According to HISS, Si dangling bond with two Si and one O back bonds near the Si(001)/Al₂O₃ interface (0.6 Å into the Si from interface 1, the upper (001) face of Si against Al2O3, total charge 0, reaction: Si-H + NH3 → Si-NH2 + H2) (remark: one path at one site in one model; the bonds that change differ from those named; the products have a lower arrangement; not checked against measurements) has an EFS relative to isolated neutral passivated site + NH₃(g) of 0.91 eV.